Calculated properties

Crystal, System, Method, Remark, "Infrared intensity gained (per cell, as that of one line of the same height) [km/mol]"
clean (2 × 1) Si(001) surface, "gain peak (mostly the antisymmetric Ge-H stretch of GeH3 bonded to Si) in the infrared difference spectrum (after less before, reacting groups only, field normal to the surface, 20 cm-1 line width) of the step GeH4(g) → GeH3* + H* (at the two atoms of one dimer (bare Si and bare Si)), cell covering 2.4 square nanometres", r2SCAN+rVV10, not checked against measurements; the product may have lower forms, 25